Computed values

| Formula | Symmetry | System | Functional | Result |
|---|---|---|---|---|
| ZrSiC2 | R3m | Nb on the Zr site (Nb_Zr), 1 of 7 replaced | MACE-MPA-0 (machine-learned potential) | energy of substitution -0.68 eV |
| NaSrAs(10-10) | P-62m | 13.5 Å thick film | WC | ionization potential 2.16 eV |